Crystal & Space group & System & Method & Remark & Result \\
\hline
Rb$_2$SiAs$_2$ & No. 72 & (130) facet, Rb termination above As and As & r2SCAN+rVV10 & - & surface energy 0.30 J/m² \\
YPdAu$_2$ & No. 59 & (100) facet, YPdAu$_2$ termination above YPdAu$_2$ & r²SCAN & - & tensile surface stress averaged over directions 1.6 N/m \\
Na$_2$GeTeO$_6$ & No. 163 & (0001) facet, Na termination above 3 O, from the bulk band edges & r²SCAN & - & ionization potential 5.16 eV \\
SnTe$_5$ & No. 12 & - & r2SCAN+rVV10 & - & calculated band gap 0.00 eV \\
olivine-type Mg$_2$SiS$_4$ & - & (100) facet, Mg termination above 2 S & r²SCAN & - & filled surface states above valence top 0.42 eV; tensile surface stress averaged over directions -1.4 N/m \\
Li$_2$HfF$_6$ & No. 162 & Eu$_{\mathrm{Li}}$ defect & r2SCAN with HSE06 band edges & - & unpaired electrons (charge +2) 6; unpaired electrons (charge +1) 7; unpaired electrons (charge 0) 8; unpaired electrons (charge -1) 7; unpaired electrons (charge -2) 8 \\
BiF$_5$ & No. 87 & Mo$_{\mathrm{Bi}}$ defect & r2SCAN+rVV10 with HSE06 band edges & further charges may be stable & unpaired electrons (charge +1) 0.00; unpaired electrons (charge 0) 1 \\
Cd$_2$SnSiAs$_4$ & No. 82 & (110) facet, CdSiAs$_2$ termination above As, from the bulk band edges & r2SCAN+rVV10 & - & ionization potential 5.26 eV \\
GaP & No. 216 & migration of the Zr interstitial, zinc-blende, charge state 0, unpaired electrons: 2 & r²SCAN & - & migration barrier (in all three dimensions) 1.48 eV \\
Ba$_3$Al$_2$F$_{12}$ & No. 58 & neutral V$_{\mathrm{F}}$ defect, site 4g at 0.04 0.86 0, F-rich & r²SCAN & - & formation energy 6.69 eV \\
SrCrF$_6$ & No. 12 & (100) facet, F termination above 2 F, from the bulk band edges & r2SCAN+U & - & electron affinity 7.06 eV \\
Gd$_4$Zr$_3$O$_{12}$ & No. 2 & (1-20) facet, O termination above O and 2 O, from the bulk band edges & HSE & - & ionization potential 7.09 eV \\